r2SCAN meta-GGA gives the 24 Ga atoms in underdense amorphous InGaZnO4 of density 5.24 g/cm³ (defect-free quenched configuration #5) (remark: such values missed their lab check; a learned potential made the glass) a mean absolute C_Q(⁷¹Ga) (all sites) of 14.8 MHz and a mean absolute ⁷¹Ga C_Q of the 23 GaO4 sites of 14.9 MHz.